DFT results

Within r2SCAN on HSE06 geometries, Mg-site Cr (Cr_Mg) in periclase (magnesia) (charge +2, spin 1, about C2h symmetry, nucleus: Mg with 6 O at 2.06 to 2.14 Å, 3.01 Å from the atom with the most spin, mean of 8 alike) is found to have a magnesium-25 quadrupole coupling constant eQV_zz/h of -1.76 MHz and a net unpaired spin inside the atomic Voronoi polyhedron of 0.002 electrons. Within r2SCAN on HSE06 geometries, a Mg–F defect pair (Mg_Al–F_O) in theta-aluminium oxide (charge -1, spin 1/2, on the O site with 3 Al at a mean 1.83 Å and the Al site with 6 O at a mean 1.93 Å, about C1 symmetry, nucleus: Mg with 5 O at 1.97 to 2.16 Å and 1 F at 2.14 Å, part of the defect, 3.23 Å from the atom with the most spin) (remark: this charge is never the stable one) is found to have a magnesium-25 quadrupole coupling constant eQV_zz/h of 11.3 MHz and a net unpaired spin inside the atomic Voronoi polyhedron of 0.021 electrons. Within r2SCAN on HSE06 geometries, a Mg–B defect pair (Mg_B–B_N) in h-boron nitride (at the measured lattice, charge 0, spin 1/2, about C1 symmetry, nucleus: Mg with 3 N at 1.92 to 2.15 Å, part of the defect, 2.28 Å from the atom with the most spin) is found to have a magnesium-25 quadrupole coupling constant eQV_zz/h of 19.4 MHz and a net unpaired spin inside the atomic Voronoi polyhedron of 0.072 electrons. A Mg–In defect pair (Mg_Ga–In_Ga) in beta-gallia (charge +1, spin 1, on the Ga site with 6 O at a mean 2.00 Å and the Ga site with 6 O at a mean 2.00 Å, about C1 symmetry, nucleus: Mg with 6 O at 1.96 to 2.15 Å, part of the defect, 2.15 Å from the atom with the most spin) was studied in PBEsol on HSE06 geometries, where its magnesium-25 quadrupole coupling constant eQV_zz/h equals -7.08 MHz and its net unpaired spin inside the atomic Voronoi polyhedron equals -0.006 electrons. Mg on C's site next to Sn on C's site in C [Fd-3m] (charge +2, spin 1, about C3v symmetry, nucleus: Mg with 9 C at 1.82 to 2.05 Å and 1 Sn at 2.25 Å, part of the defect, 3.73 Å from the atom with the most spin) was studied in DD-PBE0 on HSE06 geometries (remark: probably depends on the cell's size), where its magnesium-25 quadrupole coupling constant eQV_zz/h equals 5.18 MHz and its net unpaired spin inside the atomic Voronoi polyhedron equals 0.029 electrons. Within r2SCAN on HSE06 geometries, Fe on Ga's site next to Mg on Ga's site in wurtzite GaN [P63mc] (charge 0, spin 2, about Cs symmetry, nucleus: Mg with 4 N at 2.02 to 2.14 Å, part of the defect, 3.15 Å from the atom with the most spin) is found to have a magnesium-25 quadrupole coupling constant eQV_zz/h of 8.33 MHz and a net unpaired spin inside the atomic Voronoi polyhedron of 0.002 electrons.